Computed values

formula	symmetry	theory	theoretical band gap [eV]
Na6AsPS8	Pm	r2SCANh	3.3